DFT results

Q: What does HISS give for BaAgGaSn2 (I4mm)?
A: The electronic DOS in a window of about ±0.2 eV centered on the Fermi energy is 0.185 states/eV per atom.

Task: estimate the LDA result for ordered Ta0.5Nb0.5SiC2 (P3m1).
Answer: electronic DOS in a window of about ±0.2 eV centered on the Fermi energy 0.371 states/eV per atom